First-principles data

Calculations on the recoil ejection of HfCl4 from the surface of reconstructed bare monoclinic HfO2(001) with 5.7 nm⁻² of O sites then each taken by 2 Cl (3.703 eV recoil along the outward surface normal applied to HfCl4 as a unit, bridging ligands included, 1 Hf-O and 2 Cl-Hf surface bonds, Hf 1.98 Å beneath the topmost atom, 1.06 nm² supercell, T = 0 K, single MD trajectory) with r²SCAN molecular dynamics (remark: may be off, as the trajectory didn't conserve energy well) yield a maximum atomic displacement in the slab as the HfCl4 clears the surface of 0.29 angstrom.

With r²SCAN molecular dynamics, we obtain for the recoil ejection of WF from the surface of initially clean W(110) surface with F at a coverage of 7.1 × 10¹⁴ cm⁻² (WF kicked as a unit along the outward surface normal, shared ligands included, bound by 10 W-W, 1 W-F and 1 F-W bonds, W 1.55 Å below the topmost atom, 0.85 nm² supercell, T = 0 K, one 11.99 eV recoil trajectory) a maximum atomic displacement in the slab as the WF clears the surface of 1.17 angstrom.

Calculations on the recoil ejection of SiH from the surface of 4H-SiC(0001), with one H on each top Si atom (kick along the outward normal to the group SiH as a whole, which has 3 Si-C bonds to the surface and whose Si lies 1.49 Å below the highest atom, 0.98 nm² cell at 0 K, one trajectory after a recoil of 13.21 eV) with r²SCAN molecular dynamics yield a maximum atomic displacement in the slab as the SiH clears the surface of 0.33 angstrom.

Calculations on the recoil ejection of H2O from the surface of rearranged amorphous Al2O3 with OH (COM kick to H2O along the outward normal, E_recoil = 1.923 eV, 1 O-Al bond to slab, group's O at depth 1.98 Å from topmost atom, A_cell = 1.11 nm², T = 0 K, one run) with r²SCAN molecular dynamics (remark: may be off, as the trajectory didn't conserve energy well; a learned potential made the glass) yield a maximum atomic displacement in the slab as the H2O clears the surface of 1.24 angstrom.

Calculations on the recoil ejection of GaH from the surface of GaN(0001), with H on three in four of the top Ga atoms (kick along the outward normal to the group GaH as a whole, which has 3 Ga-N bonds to the surface and whose Ga lies 1.55 Å below the highest atom, 1.05 nm² cell at 0 K, one trajectory after a recoil of 9.915 eV) with r²SCAN molecular dynamics yield a maximum atomic displacement in the slab as the GaH clears the surface of 0.53 angstrom.